First-principles data

| compound | case | functional | nearest nonbonded approach of adsorbate H to surface Ru [Å] | largest Ru-O bond length change, adsorbed minus free molecule [Å] | largest C-O bond length change, adsorbed minus free molecule [Å] | largest C-C bond length change, adsorbed minus free molecule [Å] |
|---|---|---|---|---|---|---|
| Ru(acac)3 adsorbed on Ru(0001), with a full layer of H in fcc hollows | non-dissociative adsorption, θ = 0.63 nm⁻² | r2SCAN+rVV10 | 3.06 | -0.026 | 0.017 | 0.013 |